Computed values

Zn4SSeTe2 (space group Pm)
functional: DFT-PBE
computed smallest direct gap: 0.365 eV

GeWO5 (space group I4mm), at 3 GPa
functional: LAK
computed smallest direct gap: 2.951 eV